{"compound": "Sc3V13C14 (scandium vanadium carbide)", "space_group": "#155", "method": "r²SCAN", "density [g/cm³]": 5.29, "E_compound − E_competing phases [meV per atom]": 60, "cohesive energy (E_coh) [eV per atom]": 6.58, "D(E_F) [per eV per atom]": 0.33}
{"compound": "Rb3VTeSe3", "space_group": "Pnma", "method": "r2SCAN+rVV10", "density [g/cm³]": 3.98, "E_compound − E_competing phases [meV per atom]": 10, "cohesive energy (E_coh) [eV per atom]": 3.44}
{"compound": "RbAc4Sb3S2", "space_group": "#160", "method": "r2SCAN+rVV10", "density [g/cm³]": 6.44, "E_compound − E_competing phases [meV per atom]": 49, "cohesive energy (E_coh) [eV per atom]": 4.80}
{"compound": "Ag2MnTeO6", "space_group": "#182", "method": "r2SCAN+U+rVV10", "density [g/cm³]": 6.56, "E_compound − E_competing phases [meV per atom]": -33}
{"compound": "Ta2AlB6 (tantalum aluminum boride)", "space_group": "#191", "method": "r²SCAN", "density [g/cm³]": 9.36, "cohesive energy (E_coh) [eV per atom]": 6.77, "D(E_F) [per eV per atom]": 0.25}
{"compound": "BaBi2Se4 (barium bismuth selenide)", "space_group": "#74", "method": "r²SCAN", "density [g/cm³]": 6.13, "E_compound − E_competing phases [meV per atom]": 85, "cohesive energy (E_coh) [eV per atom]": 3.33}
{"compound": "Tm2InTe (thulium indium telluride)", "space_group": "#63", "method": "r2SCAN+rVV10", "density [g/cm³]": 8.92, "E_compound − E_competing phases [meV per atom]": -25, "D(E_F) [per eV per atom]": 0.45}
{"compound": "Zr7W16SbO64", "space_group": "#146", "method": "r²SCAN", "density [g/cm³]": 5.06, "E_compound − E_competing phases [meV per atom]": 56, "cohesive energy (E_coh) [eV per atom]": 6.57}